Computed values

[DFT (PBEsol)] monoclinic magnesium cadmium mercury arsenide (Mg4CdHgAs4) in Pm, No. 6: average distance from the Hg site to its 7 nearest neighbors = 2.830 Å